Calculated properties

r2SCAN meta-GGA run on In4Ga2PAs5 (space group Pmm2), neutral As-site vacancy (V_As) (site 2 of 5), 24-atom cell finished: mean outward shift of the defect site's first shell of neighbours = -0.147 Å, largest shift of a host atom = 0.686 Å
r2SCAN meta-GGA run on Au3Ag7Zn (space group P3), neutral Ag-site vacancy (V_Ag) (next to 7 Ag, 2 Au and 2 Zn), 33-atom cell finished: mean outward shift of the defect site's first shell of neighbours = -0.054 Å, largest shift of a host atom = 0.095 Å
r2SCAN meta-GGA run on TaNb5C3 (space group R3), neutral Nb vacancy (site 3 of 3), 36-atom cell finished: mean outward shift of the defect site's first shell of neighbours = 0.061 Å, largest shift of a host atom = 0.081 Å
r2SCAN meta-GGA run on Ge2Si2C (space group Cm), neutral Ge-site vacancy (V_Ge) (next to 1 C), 50-atom cell (remark: doubtful: the result may have an error that comes from the set-up or the analysis) finished: mean outward shift of the defect site's first shell of neighbours = 0.212 Å